DFT results

| compound | space group | theory | elastic constant C33 [GPa] | elastic constant C44 [GPa] | Poisson's ratio (Hill average) | longitudinal speed of sound in a polycrystal [km/s] | transverse speed of sound in a polycrystal [km/s] | elastic Debye temperature [K] |
|---|---|---|---|---|---|---|---|---|
| tetragonal AgCo2Al3 | No. 123 | r²SCAN | 156.5 | 91.23 | 0.294 | 6.124 | 3.308 | 468.9 |